DFT results

| Compound | Symmetry | System | Functional | Remark | Result |
|---|---|---|---|---|---|
| IrSi | Pnma | Ar trapped at a vacancy of Ir, Ar next to 1 Ir and 5 Si, host Si displaced off the lattice sites | DFT-r2SCAN | not checked against measurements; the small cell strains the interstitial, raising its energy | binding energy E_b between the vacancy and the Ar interstitial (zero-point vibrations omitted, positive if binding is favourable) 2.16 eV; binding energy E_b between the vacancy and the Ar interstitial (zero-point vibrations included, positive if binding is favourable) 2.16 eV |
| hexagonal Ti | P6₃/mmc | Ar trapped at a vacancy, Ar coordinated by 12 Ti | r²SCAN+rVV10 on rescaled r²SCAN geometries | not checked against measurements | binding energy E_b between the vacancy and the Ar interstitial (zero-point vibrations omitted, positive if binding is favourable) 2.59 eV; trapping energy of interstitial argon at the vacancy (positive if trapping is favourable, including r2SCAN zero-point energy) 2.62 eV |